Crystal	Symmetry	Theory	Result
HfGeTi2O8	P2, #3	DFT-PBEsol	mass per unit volume 5.575 g/cm^3; average nearest-neighbor distance 1.920 angstrom; a-axis lattice constant 5.357 angstrom; lattice parameter b 5.362 angstrom; c-axis lattice parameter 5.603 angstrom; ∠(a, c) of the conventional cell 118.5 °
RuNbO4	Cmmm	DFT-PBEsol	mass per unit volume 6.471 g/cm^3; a-axis lattice constant 6.497 angstrom; lattice parameter b 6.595 angstrom; c-axis lattice parameter 3.090 angstrom